Simulation summary

| Formula | Theory | Remark | Result |
|---|---|---|---|
| melt-quenched amorphous B0.342C0.367N0.291:H (21 at.% H, mass density 2.396 g cm⁻³) | r2SCAN with HSE06's shift | a learned potential made the glass; this method failed a lab check: refractive index | index of refraction at 633 nm 2.399 |
| melt-quenched amorphous CH (mass density 1.605 g cm⁻³) | r2SCAN+rVV10 | a learned potential made the glass | Young modulus 72.9 GPa; CN_avg 3.45; mean bond distance 1.480 angstrom; formation energy E_f 0.0573 eV/atom; p 4.8 GPa |
| melt-quenched amorphous TiBaOx (Ti:Ba = 75:25) | r2SCAN | a learned potential made the glass | static k value 22.1 |
| melt-quenched amorphous Si-B-O-N (cation ratio Si:B = 86:14, N/(N+O) = 0.19) | r2SCAN | a learned potential made the glass | static k value 4.35 |
| melt-quenched amorphous carbon (mass density 3.394 g cm⁻³) | r2SCAN+rVV10 | a learned potential made the glass | Young modulus 961 GPa; CN_avg 3.94; mean bond distance 1.533 angstrom; formation energy E_f 0.554 eV/atom; p 11 GPa |
| amorphous Al70Si22Ti8 oxide | r2SCAN | a learned potential made the glass | static k value 8.46 |
| amorphous Si oxynitride with 16% N | r2SCAN with HSE06's shift | a learned potential made the glass | calculated Tauc optical gap 5.88 eV; index of refraction at 633 nm 1.549 |
| melt-quenched amorphous AlZnOx (Al:Zn = 69:31) | r2SCAN with HSE06's shift | a learned potential made the glass | calculated Tauc optical gap 4.18 eV; index of refraction at 633 nm 1.744 |
| amorphous Si43.5Al40.5Y16 oxynitride with 25% N | a learned potential | - | mass density ρ_m 3.214 g/cc; number density of atoms 80.11 atoms/nm³; ⟨CN_cation⟩ 4.508 |
| melt-quenched amorphous In–Ge–Te–Se (11 at.% In, 23 at.% Ge, 39 at.% Te and 27 at.% Se) | r2SCAN | a learned potential made the glass | static k value 21.0 |
| melt-quenched amorphous SiSe (atomic ratio Si:Se = 10:90) | r2SCAN with HSE06's shift | a learned potential made the glass | index of refraction at 1550 nm 2.454 |
| melt-quenched amorphous Si-Mg-Y-O-N (cation ratio Si:Mg:Y = 59:35:6, N/(N+O) = 0.3) | r2SCAN | a learned potential made the glass | static k value 8.73 |
| melt-quenched amorphous LiSiBAlOx (Li:Si:B:Al = 35:30:27:8) | r2SCAN | a learned potential made the glass | static k value 6.12 |
| melt-quenched amorphous Si-Mg-O-N (cation ratio Si:Mg = 86:14, N/(N+O) = 0.25) | r2SCAN | a learned potential made the glass | static k value 5.99 |
| melt-quenched amorphous Si–Sb–Te (18 at.% Si, 26 at.% Sb and 56 at.% Te) | r2SCAN+rVV10 | a learned potential made the glass | material density 5.116 g/cc; Young modulus 19.3 GPa; CN_avg 2.68; mean bond distance 2.705 angstrom; formation energy E_f 0.0185 eV/atom |
| amorphous Ti92Nb8 oxide | r2SCAN with HSE06's shift | a learned potential made the glass | calculated Tauc optical gap 3.94 eV; index of refraction at 633 nm 2.436 |